Simulation summary

tetragonal Co5Pd3 (I4/mmm) by r2SCAN meta-GGA → elastic stiffness constant C44 100.5 GPa, largest on-site spin moment 2.111 Bohr magnetons
rhombohedral BaCa2Mg2Sn2 (R-3m) by MACE-MPA-0 (machine-learned potential) → elastic stiffness constant C44 17.37 GPa, Voigt-Reuss-Hill Poisson ratio ν_VRH 0.234, aggregate compressional wave velocity VP 3.597 km/s, transverse sound velocity vt of the polycrystalline aggregate 2.119 km/s, θD from the mean sound velocity 221.3 K
trigonal Pd2Ga2Al (P-3m1) by PET-OMat-S (machine-learned potential) → elastic stiffness constant C44 31.27 GPa, Voigt-Reuss-Hill Poisson ratio ν_VRH 0.343, aggregate compressional wave velocity VP 4.582 km/s, transverse sound velocity vt of the polycrystalline aggregate 2.240 km/s, θD from the mean sound velocity 293.2 K
tetragonal Hf4NbC2N3 (I4mm) by PET-OMAD-S (machine-learned potential) → elastic stiffness constant C44 124.2 GPa, Voigt-Reuss-Hill Poisson ratio ν_VRH 0.238, aggregate compressional wave velocity VP 6.114 km/s, transverse sound velocity vt of the polycrystalline aggregate 3.583 km/s, θD from the mean sound velocity 524.0 K